Q: What does optB88-vdW give for ZrTiS4 (space group #10) (biaxially strained by +1.5% in the (100) plane)?
A: The E_strained − E_unstrained is 4.849 meV/atom and the mean in-plane stress (negative in compression) is 2.355 GPa.

Q: What does PET-MAD-S 1.6 (machine-learned potential) give for Hf4ZrN4 (space group #87) (biaxially strained by -1% in the (001) plane)?
A: The E_strained − E_unstrained is 4.216 meV/atom and the mean in-plane stress (negative in compression) is -5.295 GPa.